* CdO, sheet: PBE+SOC computed Eg 0.00 eV